First-principles data

MnFe2PdNi2 (Cm) (+2.4% biaxial strain in the (001) plane, other dimensions held) was studied in SevenNet-l3i5 (machine-learned potential), where its E_strain equals 15.26 meV per atom and its average in-plane stress (tensile positive) equals 7.901 GPa.

Within SevenNet-0 (machine-learned potential), FeNiTi2O6 (R3) (+2% biaxial strain in the (0001) plane) is found to have an E_strain of 6.638 meV per atom and an average in-plane stress (tensile positive) of 5.058 GPa.

wurtzite CdSe (+1.5% uniaxial strain along [11-20]) was studied in Stillinger-Weber (force field), where its E_strain equals 1.548 meV per atom and its uniaxial stress (tension positive) equals 1.190 GPa.

Within PET-OMAD-S (machine-learned potential), ε-CoSi (+1% biaxial strain in the (001) plane) is found to have an E_strain of 2.628 meV per atom and an average in-plane stress (tensile positive) of 3.948 GPa.

HfTi3O8 (Cmmm) (-1.5% uniaxial strain along [010]) was studied in PET-OMat-S (machine-learned potential), where its E_strain equals 3.192 meV per atom and its uniaxial stress (tension positive) equals -6.170 GPa.

rhombohedral BaTiO3 (R3m) (+3% uniaxial strain along [0001], other dimensions held) was studied in rigid-ion Morse (force field) (remark: doubtful), where its E_strain equals 11.46 meV per atom and its uniaxial stress (tension positive) equals 9.333 GPa.

Within PET-OMAD-S (machine-learned potential), Y2Ga2AlInN6 (P1) (-0.75% uniaxial strain along [001]) is found to have an E_strain of 0.307 meV per atom and a uniaxial stress (tension positive) of -0.951 GPa.

MgSnZn2O4 (P-42m) (+0.8% uniaxial strain along [001]) was studied in PBE+D3 (remark: doubtful: it includes the strain energy of another functional's geometry), where its E_strain equals 0.126 meV per atom.